Calculated properties

At the r2SCAN molecular dynamics level, the recoil ejection of HfCl from the surface of monoclinic HfO2 (-111) slab, initially bare and then modified by exchanging O for 2 Cl (3.1 per nm²) (single trajectory, E_recoil = 25.31 eV, HfCl with its bridging ligands kicked collectively along the outward normal, 4 Hf–O + 1 Hf–Cl + 1 Cl–Hf bonds to the surface, Hf depth 2.33 Å below the top atom, cell area 1.31 nm², 0 K) shows a potential energy change at 338.8 fs of 16.71 eV.